We ran SCAN+rVV10 on Ba2RhPd in No. 160 (+2.25% strain applied along the [1-100] axis) and found that its mean density of states in a window of roughly ±0.2 eV centred on E_F is 0.541 states/eV per atom, its Fermi velocity averaged over the Fermi surface is 3.096 10⁵ m/s, its strain-induced change in total energy is 2.207 meV per atom and its axial stress under uniaxial loading (tensile positive) is 1.066 GPa.
We ran WC on Ti3CuAl2 in No. 156 and found that its mean density of states in a window of roughly ±0.2 eV centred on E_F is 0.978 states/eV per atom.
When ordered MoGe0.25Sn0.75 in No. 215 is calculated with TM, the mean density of states in a window of roughly ±0.2 eV centred on E_F is 0.641 states/eV per atom, the spin polarization near E_F is 23.77 % and the maximum local spin moment is 1.866 μ_B.
We ran optB88-vdW on TiNbP2 in No. 164 (constrained to the TiWP2 lattice) and found that its mean density of states in a window of roughly ±0.2 eV centred on E_F is 0.722 states/eV per atom and its Fermi velocity averaged over the Fermi surface is 3.010 10⁵ m/s.
When FeSi in Pm-3m (+1% biaxial strain in the (001) plane) is calculated with TPSS, the mean density of states in a window of roughly ±0.2 eV centred on E_F is 0.318 states/eV per atom.
When B1 ScSe (biaxial ε_∥ = +1.5%, (110) plane) is calculated with optB88-vdW, the mean density of states in a window of roughly ±0.2 eV centred on E_F is 0.671 states/eV per atom, the Fermi velocity averaged over the Fermi surface is 5.967 10⁵ m/s, the strain-induced change in total energy is 3.998 meV per atom and the average of the two in-plane principal stresses (tension taken as positive) is 2.101 GPa.
When Ti2SiN in No. 166 is calculated with LAK, the mean density of states in a window of roughly ±0.2 eV centred on E_F is 0.670 states/eV per atom and the Fermi velocity averaged over the Fermi surface is 4.105 10⁵ m/s.
When Ti8CN in No. 225 is calculated with r2SCAN, the mean density of states in a window of roughly ±0.2 eV centred on E_F is 1.223 states/eV per atom.